GaN (Cmc21), Mg substituting for Ga, under -1.2% of biaxial strain in the (11-20) plane, 1 in 16
functional: GGA-PBEsol
remark: doubtful
total magnetization of the cell: 0.250 μB
maximum spin magnetic moment on a single atom: 0.022 μB

SnSiO4 (P-42_1m), nitrogen replacing oxygen (N_O) (4-fold site), 12.5% N doping
functional: GGA-PBEsol
total magnetization of the cell: 1 μB

Ge3N4 (I-43d), C substituting for N, 1 in 16
functional: mBJ
total magnetization of the cell: 1 μB
maximum spin magnetic moment on a single atom: 0.441 μB

Mg2ZrO4 (Imma), neutral zirconium vacancy (V_Zr), 28 atoms per supercell
functional: r²SCAN
total magnetization of the cell: 4 μB
maximum spin magnetic moment on a single atom: 0.691 μB